Calculated properties

TaNbP2 in Imm2 was studied in PBEsol, where its lowest ω$_{opt}$(Γ) (< 0 if imaginary) equals 159.0 cm^-1.
Within PBEsol, ordered Mg$_{0.5}$Zn$_{0.5}$O in P3m1, no. 156 is found to have a lowest ω$_{opt}$(Γ) (< 0 if imaginary) of 131.1 cm^-1 and a mean electronic dielectric constant ε$_∞$ of 3.804.
Ca$_4$SnBi in P4mm, no. 99 was studied in PBE, where its lowest ω$_{opt}$(Γ) (< 0 if imaginary) equals 55.40 cm^-1.
In2AsP in P-4m2 (-1.2% biaxial strain in the (001) plane) was studied in r²SCAN, where its lowest ω$_{opt}$(Γ) (< 0 if imaginary) equals 59.45 cm^-1.
Sn$_5$C$_3$ in P-43m, no. 215 was studied in MACE-MPA-0 (machine-learned potential), where its lowest ω$_{opt}$(Γ) (< 0 if imaginary) equals 89.09 cm^-1.
Within MACE-MPA-0+D3(BJ) (machine-learned potential), Ba$_2$ZrSnO$_6$ in P4/mmm, no. 123 is found to have a lowest ω$_{opt}$(Γ) (< 0 if imaginary) of 83.41 cm^-1.
HfZrNb2O8 in C222 was studied in SevenNet-l3i5 (machine-learned potential), where its lowest ω$_{opt}$(Γ) (< 0 if imaginary) equals 81.19 cm^-1.
Within PET-OMat-S (machine-learned potential), LaLi$_2$In in Fm-3m, no. 225 (at 1 GPa) is found to have a lowest ω$_{opt}$(Γ) (< 0 if imaginary) of 98.09 cm^-1.